a largely disordered Ba₃Nb electrode on amorphous Al₂O₃, with 4.5 interfacial O atoms per nm² was studied in r²SCAN with HSE06 band edges (remark: a learned potential made the glass; doubtful), where its hole barrier height equals 5.422 eV.
Within r2SCAN, a largely disordered HfRu electrode on amorphous Al₂O₃, with 7 interfacial O atoms per nm² (remark: a learned potential made the glass) is found to have a vacuum work function of the separated metal slab of 4.299 eV.
Within r²SCAN+rVV10 with HSE06 band edges, a cubic InSb(110)/tetragonal ZnSnP₂(110) stack is found to have a VBM of InSb relative to ZnSnP₂ of 0.42 eV and a CBM of InSb relative to ZnSnP₂ of -1.21 eV.
Within HSE06 with spin–orbit coupling, the Hg₀.₀₆₂₅Mg₀.₉₃₇₅S₀.₁₂₅Se₀.₈₇₅–InP heterointerface, (110) orientation, at the in-plane lattice constant of InP is found to have a VBM of Hg₀.₀₆₂₅Mg₀.₉₃₇₅S₀.₁₂₅Se₀.₈₇₅ relative to InP of -1.159 eV, a computed Eg(Hg₀.₀₆₂₅Mg₀.₉₃₇₅S₀.₁₂₅Se₀.₈₇₅) of 3.159 eV and a computed Eg(InP) of 1.384 eV.
a CaGe₂/6H-SiC(0001̄) Schottky contact was studied in r2SCAN, where its interfacial energy equals 1.47 J m⁻².
P6422 TaSi2(0001) on I4/mcm CuAl2(110) was studied in r²SCAN+rVV10, where its interfacial work of separation equals 3.50 J m⁻², its shortest interfacial contact distance equals 2.46 angstrom and its contact potential difference Φ(TaSi₂) − Φ(CuAl₂) equals -0.12 eV.
C-for-N substitution at the Pt/GaN interface, Pt(311) on GaN(101̄0) (areal density 2.02 × 10¹⁴ cm⁻²) was studied in HSE06 (remark: a coarse k-mesh; this method puts another site lower; an idealized interface; the same calculation in r2SCAN failed its lab check on Si and Ge), where its n-type SBH modulation by the interfacial dopant, relative to the undoped contact equals 0.20 eV.
Within r²SCAN+rVV10 with HSE06 band edges, the LaScO₃(001) (orthorhombic perovskite structure)–CoAl(110) interface is found to have an electron barrier height of 2.42 eV.
Within r2SCAN, Pb in place of Ge or Si at the interface of Si0.75Ge0.25 on Si(110) (0.6×10¹⁴ per cm²) (remark: the alloy is an ordered stand-in) is found to have a ΔE_seg (bulk Si → interface) of -0.02 eV, a segregation energy from bulk Si₀.₇₅Ge₀.₂₅ of -0.03 eV and a change in the band offsets of Si₀.₇₅Ge₀.₂₅ relative to Si of 0.00 eV.
Within r²SCAN with HSE06 band edges, an AuSn/GaN(0001̄) Schottky contact (remark: this method failed its lab check) is found to have an electron barrier height of 1.30 eV and a hole barrier height of 1.86 eV.
Within r²SCAN+rVV10, a cubic LaMg(100)/monoclinic As₂Te₃(100) stack (remark: this method failed a lab check: work of separation) is found to have an interfacial work of separation of 3.12 J m⁻².
Within r2SCAN, Pd impurity at the Ni site of the NiSi(001)/Si(001) heterointerface (areal density 1.12 × 10¹⁴ cm⁻²) (remark: the contact is strongly strained; an idealized interface; this method failed its lab check) is found to have a segregation energy from bulk NiSi of -0.35 eV.
Within r²SCAN+rVV10, Au(111) on TiSi2(001) (C54 structure) is found to have an interfacial work of separation of 2.62 J m⁻², an adhesion work (no more than twice the surface energy of the metal) of 2.45 J m⁻², a wetting angle of 0 deg and a film–substrate separation of 2.18 angstrom.
a monoclinic Pt₅Se₄(001)/tetragonal CsAgO(101) stack was studied in r²SCAN+rVV10 (remark: this method failed a lab check: work of separation), where its interfacial work of separation equals 0.49 J m⁻².
Within r²SCAN+rVV10, a cubic ThN(111)/rhombohedral YOF(0001) stack (remark: this method failed a lab check: work of separation) is found to have an interfacial work of separation of 1.45 J m⁻².
Within r²SCAN+rVV10 with HSE06 band edges, the YTaO₄(010) (M′-fergusonite structure)–Pb(111) interface is found to have an electron barrier height of 1.03 eV.
P substituting for Si at the Ti(0001)/4H-SiC(0001) interface (areal density 3.05 × 10¹⁴ cm⁻²) was studied in HSE06 (remark: a lone dopant may differ; an idealized interface; the same calculation in r2SCAN failed its lab check on Si and Ge), where its ΔE(X_Si, 4H-SiC bulk) vs. main interface site equals 1.59 eV, its relative energy of the substitutional impurity on the Si site in the third atomic layer of 4H-SiC, referenced to the main interface site equals 0.89 eV and its Si-substitutional impurity energy in the first 4H-SiC atomic layer at the interface, with the main interface site as zero equals 0.00 eV.
Within r²SCAN+rVV10, P63/mmc Dy(10-10) on R-3m SmSI(0001) (remark: this method failed a lab check: work of separation) is found to have an interfacial work of separation of 0.49 J m⁻².
Within HSE06 with spin–orbit coupling, the Zn₀.₅Mg₀.₅Se–Hg₀.₃₁₂₅Zn₀.₆₈₇₅S₀.₉₃₇₅Se₀.₀₆₂₅ heterointerface, (001) orientation, at the in-plane lattice constant of ZnSe is found to have a CBM of Hg₀.₃₁₂₅Zn₀.₆₈₇₅S₀.₉₃₇₅Se₀.₀₆₂₅ relative to Zn₀.₅Mg₀.₅Se of -0.849 eV, a VBM of Zn₀.₅Mg₀.₅Se relative to Hg₀.₃₁₂₅Zn₀.₆₈₇₅S₀.₉₃₇₅Se₀.₀₆₂₅ of -0.079 eV, a computed Eg(Zn₀.₅Mg₀.₅Se) of 2.867 eV and a computed Eg(Hg₀.₃₁₂₅Zn₀.₆₈₇₅S₀.₉₃₇₅Se₀.₀₆₂₅) of 1.938 eV.
Within r²SCAN+rVV10, Pm-3m NiAl(110) on I-42d CuGaTe2(110) is found to have a shortest interfacial contact distance of 2.29 angstrom and an interface dipole potential of 0.50 eV.
Within r²SCAN+rVV10 with HSE06 band edges, monolayer WSSe (Se side down) in contact with Ag(111) (remark: this method failed a lab check: a barrier's change between two contacts, against spectra) is found to have an electron barrier height of 0.72 eV and a hole barrier height of 1.21 eV.
Mo on AlN(000-1) was studied in r2SCAN, where its interfacial energy equals 2.92 J m⁻².
Within r²SCAN with HSE06 band edges, an YSn₃/AlN(0001̄) Schottky contact (remark: this method failed its lab check) is found to have an electron barrier height of 1.92 eV and a hole barrier height of 3.69 eV.
amorphous TiO₁.₂₂N₀.₅₂ on 4H-SiC was studied in r²SCAN with hybrid band edges (remark: a learned potential made the glass), where its hole injection barrier equals 0.777 eV.
Within r2SCAN, a crystalline Mo electrode on amorphous HfSiO₄, with 4.5 interfacial O atoms per nm² (remark: a learned potential made the glass) is found to have a vacuum work function of the separated metal slab of 5.034 eV and a work of separation with slabs frozen at the interface geometry of 1.190 J m⁻².
H as an interstitial at the interface of InAs on GaSb(001) (1.33×10¹⁴ per cm²) was studied in r2SCAN, where its energy of an interstitial in GaSb away from the interface, relative to the main interface site equals 0.02 eV, its interfacial interstitial energy relative to the main interface site equals 0.00 eV and its energy of an interstitial in InAs away from the interface, relative to the main interface site equals 0.06 eV.
an orthorhombic SrSn(010)/hexagonal Ru(101̄0) stack was studied in r²SCAN+rVV10, where its interfacial work of separation equals 2.15 J m⁻², its shortest interfacial contact distance equals 2.75 angstrom and its contact potential difference Φ(SrSn) − Φ(Ru) equals -2.75 eV.
K0.5Ag0.5TaO3/SrZrO3 on PrScO3(001) was studied in a dielectric-dependent hybrid with spin–orbit coupling, where its VBM of K₀.₅Ag₀.₅TaO₃ relative to SrZrO₃ equals 0.665 eV, its computed Eg(K₀.₅Ag₀.₅TaO₃) equals 3.562 eV and its computed Eg(SrZrO₃) equals 5.876 eV.
ZrSSe on ZrSe2 was studied in r²SCAN+rVV10 with HSE06 band edges, where its CBM of ZrSSe relative to ZrSe₂ equals -0.033 eV.
Within r²SCAN+rVV10, the SiO₂(101) (α-cristobalite structure)–Au(001) interface is found to have a film–substrate separation of 2.54 angstrom.
Within r²SCAN+rVV10 with HSE06 band edges, the ZrO₂(210) (polar orthorhombic hafnia structure)–Nb(110) interface is found to have an electron barrier height of 1.27 eV.
Within r²SCAN+rVV10, P63/mmc V2AlC(0001) on P-3m1 PtTe2(0001) is found to have an interfacial work of separation of 2.32 J m⁻², a shortest interfacial contact distance of 2.56 angstrom and a contact potential difference Φ(V₂AlC) − Φ(PtTe₂) of 0.32 eV.